Calculated properties

formula	space group	theory	d_powder(ω = 0) [pm/V]	zero-frequency NLO coefficient d for co-polarized fields, maximized over direction [pm/V]
orthorhombic Cs₂LiPO₄	Cmc2₁	r2SCAN, static, by perturbation theory	1.13	1.64